First-principles data

compound, space group, case, functional, remark, result
indium gallium zinc oxide, "P2/m, #10", "Ga_Zn–V_In pair, cation-ordered model, 6-fold O-coordinated In site, mean neighbour distance 2.19 Å, spin moment 2 μB at charge +2 and 1 μB at charge +1", HSE06 + one-dimensional multiphonon theory, "the same atoms are lower as another defect; from an extrapolated curve; such values missed their lab check badly, and real capture can be far faster", "direct nonradiative multiphonon hole capture cross section at T = 300 K, initial charge state +1 6.9e-19 cm²; direct nonradiative multiphonon hole capture cross section at T = 150 K, initial charge state +1 4.4e-20 cm²; direct nonradiative multiphonon hole capture cross section at T = 450 K, initial charge state +1 2.5e-18 cm²; hole capture coefficient Cp at 300 K by direct multiphonon capture, initial charge state +1 5.6e-12 cm³/s; apparent activation energy Eσ for hole capture at charge +1, from the cross-section near 300 K 0.09 eV"
"tetragonal (P42/nmc) Hf0.5Zr0.5O2:Sc,H with Sc at a cation-site fraction of 3.12% and H at an anion-site fraction of 1.56%", -, "zero external stress, random alloy modelled by one Zr16Hf15ScO63H SQS", GGA-PBEsol, not checked against measurements, minimum pseudocubic lattice parameter 5.055 Å; intermediate edge length of the pseudocubic cell 5.055 Å; largest of the three pseudocubic cell lengths 5.165 Å
"HfCp(NMe2)3 adsorbed on hydroxylated β-Ga2O3(010), with 5.8 terminal OH and 5.8 bridging OH per nm²", -, "coverage 0.73 per nm², intact", HSE06-D3//r2SCAN+rVV10, "not checked against measurements; at best metastable, as a reacted form is lower in r2SCAN+rVV10", "energy of adsorption, negative when adsorption is favorable -1.27 eV"
the gas-phase protolysis SiHCl3 + (CH3)3CNH2 → SiHCl2NHC(CH3)3 + HCl, -, -, transition-state theory with Eckart tunneling on CCSD(T)//ωB97X-D3(BJ), the same calculation in ωB97M-V missed its lab check on rates, log10 of the bimolecular rate constant in cm³/(molecule·s) at 100 °C (high-pressure limit) -20.6; log10 of the bimolecular rate constant in cm³/(molecule·s) at 200 °C (high-pressure limit) -19.6; log10 of the bimolecular rate constant in cm³/(molecule·s) at 300 °C (high-pressure limit) -18.9; log10 of the bimolecular rate constant in cm³/(molecule·s) at 400 °C (high-pressure limit) -18.4
elementary step CH3O* + * → CH3* + O* on Ni2Al3(10-11) with Al termination, -, -, rev-vdW-DF2, -, "TS C···O distance (bond cleavage) 1.95 Å; absolute value of the transition-state imaginary frequency, frozen slab 626 cm^-1; transition-state net Bader charge of the adsorbate -1.42 e; zero-point energy correction to the forward activation energy -0.13 eV"
BN, F-43m, "Ti on B's site, charge -1, spin 1, about Td symmetry, nucleus: B with 4 N at 1.56 to 1.57 Å, 3.61 Å from the atom with the most spin, mean of 6 alike", HSE06, -, e²qQ/h for ¹¹B -0.19 MHz; site spin magnetisation (Voronoi-cell integration) 0.001 electrons
gas-phase oxidative-addition pathway from RhH(CO)3 + PH3 to RhH2(PH2)(CO)3, -, -, PW6B95-D3(BJ)//ωB97X-D3(BJ), the same calculation in ωB97M-V missed its lab check on transition metals' reaction enthalpies, enthalpy of reaction at 298 K -5.0 kJ mol⁻¹
the gas-phase oxidative addition Pt(CH2CHCH2)2 + CH3CH2I → Pt(CH2CHCH2)2(C2H5)I, -, -, transition-state theory with Eckart tunneling on r2SCAN-D4//ωB97X-D3(BJ), the same calculation in ωB97M-V missed its lab check on rates; may be far slower at low pressure; backside and radical paths weren't searched, log10 of the bimolecular rate constant in cm³/(molecule·s) at 100 °C (high-pressure limit) -30.7; log10 of the bimolecular rate constant in cm³/(molecule·s) at 200 °C (high-pressure limit) -27.3; log10 of the bimolecular rate constant in cm³/(molecule·s) at 300 °C (high-pressure limit) -25.0; log10 of the bimolecular rate constant in cm³/(molecule·s) at 400 °C (high-pressure limit) -23.4
amorphous Ga-Zn-O with Ga:Zn = 2:1, -, "O atom (bonded to 3 Ga; 3.89 Å from the defect) at an O vacancy holding one H (charge +1; as H on metal; the missing O was bonded to 2 Ga and 1 Zn; nearest metals Ga at 1.7 Å, Zn at 1.8 Å, Ga at 3.0 Å, Zn at 3.3 Å and Ga at 3.5 Å)", r²SCAN, "not checked against measurements; a learned potential made the glass; without the cell's charged background, about 0.2 eV higher per unit of positive charge; with the core hole its sign may differ", "initial-state O 1s core-level shift (CLS) from the mean O binding energy in the defect-free film -0.09 eV; initial-state contribution to the O 1s binding energy shift, referenced to the same atom with no defect present -0.17 eV"
B1 lead monosulfide, -, "Te_S defect, using elemental reference phases for the atomic chemical potentials", HSE06, not checked against measurements, formation energy (EF = Eg/2) 0.67 eV; most stable charge state with the Fermi level at midgap 0.00 e; formation energy at the VBM for charge state 0 0.67 eV
amorphous oxide with a metal composition of In:Ga:Zn = 1:4:1, -, "In atom (bonded to 5 O; 3.30 Å from the defect) at an O vacancy holding two H (charge 0; as two H on metals; the missing O was bonded to 1 In, 1 Ga and 2 Zn; nearest metals Zn at 1.9 Å, Zn at 2.0 Å, In at 2.2 Å, Ga at 2.3 Å and Ga at 3.6 Å)", HSE06 on r2SCAN geometries, "such values missed their lab check, which had only other elements; a learned potential made the glass; includes a lasting rearrangement of the glass", C_Q (e²qQ/h) of ¹¹⁵In -152 MHz
the gas-phase ligand exchange NbI5 + TiCl4 → NbClI4 + TiCl3I, -, -, PBE0-D3(BJ)//ωB97X-D3(BJ), not checked against measurements, enthalpy of reaction at 298 K 3.1 kJ mol⁻¹
O vacancy near the interface of orthorhombic HfO2(100) on amorphous SiO2, -, "0.7 Å into the orthorhombic HfO2 from interface 1, total charge +2, reaction: H in the O vacancy + H on a nearby anion → the vacancy + H2", HSE06 + transition-state theory with a kT/h prefactor, one path at one site in one model; not checked against measurements, "lg(kf/s⁻¹), ZPE-corrected, at 125 °C 0.2; lg(kf/s⁻¹), ZPE-corrected, at 400 °C 5.6; log10 of the backward rate constant in s⁻¹, including ZPE correction, at 125 °C 10.7; log10 of the backward rate constant in s⁻¹, including ZPE correction, at 400 °C 11.8"
hydroxylated α-Al2O3(0001) slab carrying 15.3 bridging OH groups per square nanometer of surface, -, "C atom (in a molecule with no bond to the surface; bonded to 3 H and N; one of 10 alike) of intact adsorbed Ta(NMe2)5, adsorbate coverage of 0.73 per nm²", r2SCAN on r2SCAN+rVV10 geometries, -, "atoms-in-molecules (AIM) charge on C in the ground state 0.41 e; final-state partial charge on C from Bader analysis, including the charge of the core hole -0.74 e; ΔN_Bader of the adsorbate (core-hole state minus ground state, overestimates charge transfer) 0.05; peak-to-peak variation of the initial-state carbon 1s shift among like atoms 0.51 eV"
amorphous In-Ga-Zn oxide (In:Ga:Zn = 5:1:6), -, "O atom (bonded to 4 In at 2.16 to 2.26 Å), defect-free, quenched sample 6", HSE06 on r2SCAN geometries, such values missed their lab check; a learned potential made the glass, nuclear quadrupole coupling constant C_Q of ¹⁷O 1.93 MHz
amorphous In-Ga-Zn oxide (In:Ga:Zn = 1:3:2), -, "O atom (bonded to 1 In, 1 Ga and 1 Zn; 2.97 Å from the defect) at an O vacancy holding one H (charge -1; as H on metal; the missing O was bonded to 2 In, 1 Ga and 1 Zn; nearest metals Ga at 2.1 Å, In at 2.2 Å, Zn at 2.2 Å, In at 2.4 Å and Zn at 3.2 Å)", LAK on r2SCAN geometries, "such values missed their lab check; a learned potential made the glass; it may ionize in a larger cell; metals trap two of the electrons, and in HSE06 such forms are almost never as stable as charge +1", nuclear quadrupole coupling constant C_Q of ¹⁷O 4.34 MHz
InN(11-20) surface without adsorbates, -, "reaction Ga(C2H5)3(g) → Ga(C2H5)2* + C2H5* (dissociative adsorption; Ga(C2H5)2 goes to the N atom and C2H5 to the In atom) at two bonded surface atoms (bare In and bare N), A = 1.40 nm² per surface cell", rev-vdW-DF2//r2SCAN+rVV10, not checked against measurements, "pre-reaction adsorption energy, negative when bound -1.88 eV; E(product) − E(separated reactants) -2.06 eV"
amorphous In-Zn oxide (In:Zn = 5:1), -, "O atom (bonded to 4 In; 3.87 Å from the defect) at interstitial H (charge +1; as a hydroxyl; nearest metals Zn at 2.3 Å, In at 2.4 Å, In at 2.4 Å, In at 2.6 Å and In at 3.7 Å)", HSE06 on r2SCAN geometries, such values missed their lab check; a learned potential made the glass, nuclear quadrupole coupling constant C_Q of ¹⁷O -2.47 MHz
Si(100)(2×1) with two H atoms per dimer (one on each Si), -, "etch step (*Si)2(*SiH)SiH + CF3(g) → (*Si)2(*SiH)Si• + CHF3(g) (CF3• taking H), simulation cell of 1.18 nm²", r2SCAN+rVV10, this method missed its lab check on barriers; semilocal DFT tends to lower or remove radicals' barriers, "reaction barrier measured from the adsorbed initial state 0.04 eV; ΔE‡ measured from the separated reactants -0.12 eV; transition-state energy relative to the adsorbed products 1.21 eV; largest forward energy span between any two states of the reaction profile, including desorption 0.21 eV"
"Si nitride Si-N bond cleavage by H2PO4⁻ (Si(OH)3-NHSi(OH)3 cluster, aqueous phase)", -, "3 additional explicit H₂O, etchant at 1 mol L⁻¹, associative reaction path", ωB97M-V/C-PCM//B3LYP-D4, this method missed its lab check; the change with temperature is unreliable; ωB97M-V's Si-N barriers are far below those from measured etch rates, per-bond log10 TST rate (rate in s⁻¹) for 1 M etchant at T = 80 °C 2.9; per-bond log10 TST rate (rate in s⁻¹) for 1 M etchant at T = 160 °C 3.7
antipolar orthorhombic (Pbca) ZrO2 with Ba on 6.25% of the cation sites and Mo on 6.25% of the cation sites, -, "stress-free, one quasi-random Zr28Ba2Mo2O64 cell", HSE06 on r2SCAN+rVV10 geometries, not checked against measurements; the monoclinic phase is strongly distorted, ΔE relative to the monoclinic phase 57.3 meV per formula unit
ScF3(100) slab at its fivefold-coordinated site, -, "ligand transfer F* + BBr3 → Br* + BFBr2, which hands Br to a top Sc atom (originally bonded to 5 F), surface area of 1.62 nm² per cell", r2SCAN+rVV10, this method missed its lab check on barriers; a higher saddle may lie on the way; a lower path may exist; a more strongly bound state lies off this path; the saddle covers only a later part of the step, "effective activation energy Ea,eff (largest uphill climb from any state to a later one, desorption included) 1.45 eV"
pristine (111) facet of Au, -, "ordered monolayer of the alkyne C6H10 (R-C≡CH → RCC* + ½ H2, R = butyl), 5.49 molecules/nm², 2 per cell", optB88-vdW on rev-vdW-DF2 geometries, this kind of calculation missed its lab check; such changes were mostly too negative; noisy by about 0.05 eV; without the herringbone reconstruction, work function shift ΔΦ on coating -2.23 eV
amorphous In-Zn-O with In:Zn = 1:2, -, "Zn atom (bonded to 4 O; 3.86 Å from the defect) at an O vacancy holding one H (charge -1; as H on metal; the missing O was bonded to 4 Zn; nearest metals Zn at 1.8 Å, Zn at 1.8 Å, Zn at 2.0 Å, Zn at 2.1 Å and Zn at 2.9 Å)", r²SCAN, "such values missed their lab check; a learned potential made the glass; it may ionize in a larger cell; metals trap two of the electrons, and in HSE06 such forms are almost never as stable as charge +1", C_Q(⁶⁷Zn) 19.5 MHz; electric-field-gradient (EFG) asymmetry η 0.20
3C-carborundum, "F-43m, #216", "Fe diffusing interstitially, path: the lowest for long-range travel, charge +2", r²SCAN, a change of spin could lower the barrier; not checked against measurements, "E_mig 2.74 eV; migration volume (positive if pressure raises the barrier) 8.1 Å³; dE_m/dε for in-plane biaxial strain, (001) plane (ε > 0 in tension, min. over orientations) -165 meV/%; biaxial strain sensitivity of the activation energy for migration, (001) plane, tension positive, signed maximum over orientations -142 meV/%; (∂Em/∂ε)_min over orientations, uniaxial stress along [110], tension positive -176 meV/%; upper limit over orientations of the slope of hopping barrier versus tensile strain, uniaxial loading along [110] 7 meV/%"
"Ge(100)-2×1 surface saturated with H–Ge–Ge–OH dimers, all oriented the same way within a row", -, "surface Ge atom (bonded to H and 3 Ge; 1.6 Å below the adsorbate-free surface's top heavy atom) beside reacted SiHCl3 (split into Cl3HOSi (with OH from the slab, with no bond to the surface) and H (on Ge)), adsorbate coverage of 0.78 per nm²", PBEsol ΔSCF on r2SCAN+rVV10 geometries, "its lab check passed, but had no case like this; a 3p hole stands in for the 3d one; other products may be lower", "EB(Ge 3d5/2) (adsorbate-free surface E_vac = 0, calibrated to one experimental line) 33.97 eV; Ge 3d5/2 chemical shift referenced to the substrate's own Ge 3d5/2 line 0.10 eV"
clean InP(110), -, "reaction AsH3(g) → AsH2* + H* (dissociative adsorption; AsH2 goes to the In atom and H to the P atom) at two top atoms that face each other across a trough (bare In and bare P), 1.47 nm² cell", RPBE//r2SCAN+rVV10, r2SCAN+rVV10 missed its lab check on barriers, ΔE‡ relative to the adsorbed reactants 0.33 eV; E(TS) − E(separated reactants) 0.24 eV; reverse barrier height 0.44 eV
Ir(111)-(2×2) with 0.25 ML of O in fcc sites, -, "Cl atom (bonded to Si, and to Ir of the surface) of intact adsorbed SiH3Cl, adsorbate coverage of 0.98 per nm²", RPBE ΔSCF on r2SCAN+rVV10 geometries, "not checked against measurements; at best metastable, as a reacted form is lower", ΔBE(Cl 2p3/2) vs. Cl bonded to Si in SiH3Cl(g) (adsorbate-free surface work function Φ added) -1.10 eV
H3PO4-facilitated splitting of the Si–N linkage of Si(OH)3-NHSiF3 (a molecular model of silicon nitride) by water in aqueous media, -, "explicit solvation by 3 further H2O, 1 mol dm⁻³ etchant, associative mechanism as an alternative to the lowest route found", r2SCAN-D4/SMD//B3LYP-D4, this method missed its lab check; ωB97M-V's Si-N barriers are far below those from measured etch rates, "ΔG‡(25 °C, largest rise from reactants or any earlier minimum) 65.8 kJ mol⁻¹"
N dangling bond plus added H (two Si back-bonds) near the Si3N4/GaN polar-face interfaces, -, "4.6 Å into amorphous Si3N4 from interface 2 (N face, (000-1), of GaN)", r²SCAN, one site in one model; a lower structure may be missing; not checked against measurements, energy released on binding a free H atom with the Fermi level in the middle of the GaN band gap 4.28 eV; energy released on binding a free H atom with the Fermi level at the bottom of the GaN conduction band 3.10 eV
wolfram, "Im-3m, #229", "ordered alloy formed by replacing 1 out of every 16 W atoms with Si, uncharged W15Si ordered cell, symmetry Pm-3m, pulled along [100] under uniaxial stress", GGA-PBEsol, -, true tensile stress at 15% strain 24.2 GPa; true tensile stress at 17.5% strain 22.2 GPa
periclase (magnesium monoxide), -, "Ti_Mg defect, charge 0, spin 1, about C2h symmetry, nucleus: O with 5 Mg at 2.07 to 2.12 Å and 1 Ti at 2.14 Å, 2.14 Å from the atom with the most spin, mean of 4 alike", PBEsol on HSE06 geometries, -, isotropic hyperfine parameter a for ¹⁷O 1.62 MHz; electron–nuclear dipolar coupling constant T for ¹⁷O (A∥ = A_iso + 2T) -2.10 MHz; ¹⁷O nuclear quadrupole coupling e²Qq/h 0.64 MHz; site spin magnetisation (Voronoi-cell integration) 0.036 electrons